We ran r²SCAN+rVV10 on CHF<sub>3</sub> adsorbed on α-cristobalite SiO<sub>2</sub>(101) with 2.4 –OSi(CH3)3 and 2.4 –OH per nm² (intact molecule, surface coverage 0.61 nm^-2) (remark: not checked against measurements; one of several forms of this termination) and found that its binding energy to the surface (negative if bound) is -0.41 eV.